First-principles data

H$_2$ on Mo$_3$Si(110) with Si termination and an O precoverage of 14.8 per nm², 1.35 nm² cell
functional: rev-vdW-DF2
remark: this method missed its lab check on clean surfaces; the surface itself rearranges; the layer rearranges into a lower form than its reference
energy of adsorption (negative = exothermic): -0.07 eV

free-standing (111) slab of polar orthorhombic (Pca21) Hf$_{0.5}$Zr$_{0.5}$O$_2$ with 6 cation layers, polar axis c, Hf and Zr in alternate planes, with 1 × (OH⁻ added on the positive face and H⁺ added on the negative face), doped with 2 N for O and 1 O vacancy per 45 Å² cell, dopants in the outermost cation layer at the polarization's negative face
functional: r2SCAN+rVV10
remark: not checked against measurements; includes a lasting rearrangement of the host
mean change on doping in the bond vectors of cation layer 1, counted from the polarization's positive face: 0.00 angstrom
mean change on doping in the bond vectors of cation layer 2, counted from the polarization's positive face: 0.00 angstrom
mean change on doping in the bond vectors of cation layer 3, counted from the polarization's positive face: 0.00 angstrom
mean change on doping in the bond vectors of cation layer 4, counted from the polarization's positive face: 0.02 angstrom
mean change on doping in the bond vectors of cation layer 5, counted from the polarization's positive face: 0.11 angstrom
mean change on doping in the bond vectors of cation layer 6, counted from the polarization's positive face: 0.58 angstrom

hydrogen-terminated germanium (110) with one Ge-H bond per top-layer atom, etch step Br2(g) → Br (on a further Ge and a further Ge) + Br (on a further H), with the surface's Ge-Ge and Ge-H parted, which frees HBr (the first reaction of Br2 near the Ge-Ge back bond of (*Ge)(*GeH)2GeH), 1.36 nm² cell
functional: r2SCAN+rVV10
remark: not checked against measurements
pre-reaction adsorption energy (negative = favorable): -0.37 eV
reaction energy ΔE$_r$ (product relative to isolated reactants): -0.47 eV

monoclinic HfO2 (P21/c), W on Hf's site next to interstitial H, charge 0, spin 1/2, about C1 symmetry, nucleus: O with 1 W at 2.01 Å, 2 Hf at 2.05 to 2.14 Å and 1 H at 2.18 Å, 2.01 Å from the atom with the most spin
functional: r2SCAN on HSE06 geometries
remark: in a test radical the isotropic part was over 25% off the all-electron value
¹⁷O hyperfine coupling (A$_{xx}$ + A$_{yy}$ + A$_{zz}$)/3: -2.52 MHz
axial component of the ¹⁷O hyperfine tensor, (A∥ − A$_{iso}$)/2: -6.97 MHz

Nb$_3$Al (Pm$\bar{3}$n, cubic), isolated [110] nanowire with a diameter of 0.86 nm, made, 24 atoms per repeat, as Al6Nb18, 300 K, current along the wire
functional: RPBE on rescaled r2SCAN geometries
remark: not checked against measurements; functionals differ widely on its moments
ballistic-limit conductance (chemical potential shift Δμ = -0.2 eV): 1.39 G₀
ballistic-limit conductance (chemical potential shift Δμ = -0.1 eV): 1.20 G₀
ballistic-limit conductance (chemical potential shift Δμ = +0.1 eV): 0.981 G₀
ballistic-limit conductance (chemical potential shift Δμ = +0.2 eV): 0.716 G₀

amorphous Na2Si2O5, reaction Na-O + HF → Na-F + H-O of one molecule with one Na-O bond, at one 2.39 Å bond picked as typical, with the attacked Na bonded to 4 O, and the leaving O to 1 Si and 5 Na at angles of 80°, 81°, 105°, 117° and 155° to the bond
functional: PBE0-D3(BJ) on r2SCAN+rVV10 geometries
remark: a learned potential made the glass
theoretical band gap at Γ of the host cell before the molecule is added: 6.20 eV

HfSi$_2$ (Cmcm, orthorhombic), isolated [100] nanowire with a diameter of 1.48 nm, made, 39 atoms per repeat, as Hf13Si26
functional: r²SCAN
remark: not checked against measurements; partly reconstructed from the ideal cut
E − E$_{bulk}$ per atom at 0 K: 0.487 eV atom⁻¹
excess energy per unit nominal surface area at 0 K: 1.79 J m-2

adsorption of B$_2$H$_6$ on fluorinated anatase TiO$_2$(101) bearing 5.2 terminal and 5.2 bridging F per nm², coverage 0.86 per nm², intact
functional: r2SCAN+rVV10
Q$_{Bader}$(adsorbate), net: 0.02 e
adsorption-induced change in vacuum level, ΔE$_{vac}$: -0.02 eV

zincblende SiGe (F$\bar{4}$3m, cubic), iron substituting for silicon, an ordered alloy, charge -2, spin 2, about Td symmetry, nucleus: Si with 4 Ge at 2.38 to 2.40 Å, 3.94 Å from the atom with the most spin, mean of 12 alike
functional: HSE06
remark: rough, as it's sensitive to the k-mesh; the isotropic part lacks core polarization
isotropic ²⁹Si hyperfine parameter A$_{iso}$: -5.24 MHz
²⁹Si anisotropic hyperfine parameter b (with A∥ = a + 2b): -0.91 MHz

single Ni adatom at a close-packed step of Ta(110)
functional: PBEsol
relative energy of the lower-edge step site (terrace = 0): -0.524 eV

(0001)-oriented hexagonal La$_2$O$_3$ with a hydroxylated surface carrying 10.0 OH sites per nm², C atom (in C4H13N2OTi; bonded to 3 H and N; one of 4 alike) of the adsorbed product of the step O-Ti(NMe2)3* + H2O → O-Ti(NMe2)2(OH)* + HNMe2 (earlier: Ti(NMe2)4 binds at O-H and loses NMe2 as HNMe2), coverage 0.83 per nm²
functional: PBEsol ΔSCF on r2SCAN+rVV10 geometries
remark: its lab check passed, but had no case like this; one of several forms of this termination; the surface is metastable, as it has a lower form; the product may have lower forms; a little less sure, as it converged slowly
C 1s BE (vs. E$_{vac}$ of the adsorbate-free surface, one-point calibration to experiment): 289.38 eV

clean Si(001)-2×1, strained by +1.5% in its plane, neutral Ga atom on Si's site, 2.44 nm² cell
functional: r2SCAN+rVV10
remark: a bare dimer is flat rather than buckled in some state; on this stretched face a flat dimer may be lower
mean Ga-host bond distance (Ga in the 6th atomic layer): 2.40 angstrom
mean Ga–host bond distance at a ninth-layer site: 2.39 angstrom